Sr4MgZn3Ge4 (Imm2) by SevenNet-0 (machine-learned potential) -> minimum optical phonon frequency ω_min at the Γ point (imaginary modes negative) 25.67 cm-1